crystal & symmetry & case & functional & remark & result \\
\hline
CaMg5Sn6 & C2/m & (010) surface, 7.2 Å film & DFT (r2SCAN) & - & surface energy γ 0.6 J m⁻² \\
BaRh4SO7 & R-3m & distant dopant pair & PET-OMat-S (machine-learned potential) & doubtful & pair interaction energy E_int (negative values indicate attraction) -0.045 eV \\
(001) PtCu surface & I4_1/amd & slab thickness = 20.9 Å & TM & - & calculated band-gap energy 0.0 eV \\
Ti3Rh6FeCo2 & C2/m & - & PET-OMat-S (machine-learned potential) & not the ground state & mean atomic volume 13 Å³ per atom \\
(100) Sc2Ru3Al surface & Cmmm & slab thickness = 10.8 Å & DFT (PBEsol) & - & work function Φ 4.3 eV \\
ordered Mg0.375Cd0.625Te & Pm & Bi-on-Te substitution (Bi_Te) (site 4 of 8), 1 of 16 replaced & DFT (r2SCAN) & doubtful: the moment doesn't fit the electron count, so bands are partly filled on this k-mesh & cell spin magnetic moment 0.778 μ_B; highest spin magnetic moment among all atomic sites 0.239 μ_B \\
beta-zinc oxalate & - & - & DSH & - & calculated widest gap in the density of states around E_F 7.406 eV; calculated highest occupied to lowest unoccupied eigenvalue gap 7.406 eV \\
(100) ordered Hg0.4Zn0.6Se surface & Imm2 & slab thickness = 8.2 Å & SCAN+rVV10 & - & ionization potential (IP) 5.8 eV \\